At the PET-OMAD-S (machine-learned potential) level, Ta5W2 in R-3m (remark: without LO-TO splitting) shows a highest-frequency Γ mode without LO–TO splitting of 179 cm-1.
At the DFT (PBEsol) level, cobalt-site aluminum (site 2 of 3) in La2Co3RuGe4 in C222 (on 1 of 9 sublattice sites) shows a density of electronic states g(E) within roughly 0.4 eV on either side of the Fermi level of 0.656 states/eV per atom, a spin polarisation near the Fermi level of 2.12 % and a max. atomic spin moment ms of 0.582 μB.
At the DFT (PBEsol) level, Ti2NiZn5 in I4/mmm shows an incompressibility of 127 GPa.
According to HSE06 hybrid DFT, Cr5B2P in Fmmm has a density of electronic states g(E) within roughly 0.4 eV on either side of the Fermi level of 0.586 states/eV per atom.
According to DFT-LDA, a neutral germanium vacancy (site 1 of 7) in Sn3Si5CGe7 in Cm (48-atom supercell, elemental reference states) (remark: doubtful: it includes the strain energy of another functional's geometry) has a ΔEf of 1.09 eV.
At the DFT (PBEsol) level, a CaPtP(11-20) slab in P63/mmc (film 8.0 angstroms in thickness) shows a density of electronic states g(E) within roughly 0.2 eV on either side of the Fermi level of 0.705 states/eV per atom.
According to HISS, Zr2CuP in Amm2 has a density of electronic states g(E) within roughly 0.4 eV on either side of the Fermi level of 0.417 states/eV per atom.
According to r2SCAN meta-GGA, a neutral Fe vacancy (site 1 of 6) in Fe14CoSi in Cmmm (32-atom cell) has an average displacement of first-nearest-neighbor atoms away from the defect site of -0.099 Å and a greatest distance moved by any host atom of 0.112 Å.
At the DFT-LDA level, a RuRh3(10-10) slab in P63/mmc (film 9.3 angstroms in thickness) shows an electron work function of 5.45 eV.
At the HSE06 hybrid DFT level, silicon-site rhodium in α-iron disilicide (on 1 of 16 sublattice sites) shows a density of electronic states g(E) within roughly 0.4 eV on either side of the Fermi level of 0.175 states/eV per atom.
According to DFT (PBEsol), an ordered Cd0.5Zn0.5O(010) slab in Pna21 (film 3.4 angstroms in thickness) (remark: doubtful: this method may have relaxed the cell to another structure than the given one) has a conduction band minimum below the vacuum level of 4.52 eV.
At the r²SCAN+rVV10 level, ordered LaFeSi0.75Ge1.25 in Cm (remark: doubtful: it includes the strain energy of another functional's geometry) shows a ΔE_mix vs. P21/m LaFeSi2 and P21/m LaFeGe2 of -10.55 meV/atom.